First-principles data

wurtzite CdS, As_S defect by r²SCAN+rVV10 (remark: this charge state isn't settled) -> distance from the As atom to its nearest neighbour, Cd (charge +1) 2.61 Å, displacement of the As atom from the lattice site (charge +1) 0.03 Å